crystal, symmetry, system, theory, result
Sr2F3Cl(11-20), #160, 8.3 Å slab, PBE+D3(BJ), electron affinity 1.41 eV
Pd11AuAl18, #157, -, r2SCAN, lattice constant a 7.303 Å; lattice constant c 10.39 Å